DFT results

| crystal | space group | case | theory | calculated energy band gap [eV] | expt. |
|---|---|---|---|---|---|
| La3GaB | C2/m | - | DFT-r2SCAN | 0.0 | - |
| (10-10) AlMgY surface | P63/mmc, hexagonal | 17.4 Å film | DFT-HSE06 | 0.0 | - |
| Br2CdI2Pb | C2/m, monoclinic | two-dimensional crystal, 3 layers | r²SCAN+D3(BJ) | 3.0 | - |
| Se3Ta2 | P21/m, monoclinic | - | DFT-PBEsol | 0.0 | - |
| (010) N2STi2 surface | Cmc21, orthorhombic | 8.9 Å film | DFT-r2SCAN | 1.9 | - |
| (110) AsFrK2 surface | Fm-3m, cubic | 8.8 Å film | HISS | 0.3 | - |
| (010) S2SeSn6Te3 surface | C2/m, monoclinic | 19.3 Å film | DFT-HSE06 | 0.0 | - |
| Be2MgP2 | P-3m1, trigonal | - | BLYP | 0.8 | - |
| CdK2P2Rb2 | R3m, rhombohedral | - | N12-SX | 1.5 | - |
| (11-20) AlBN2 surface | R3m, rhombohedral | 8.5 Å film | sX-LDA | 3.4 | - |
| Mn | P63/mmc | (0001) surface, 5.9 Å film | DFT-r2SCAN | 0.0 | bulk Mn (β, P4132): band gap = 0 eV (metallic, no gap) |
| (110) IrMgTaZn surface | F-43m, cubic | 8.9 Å film | GAM | 0.0 | - |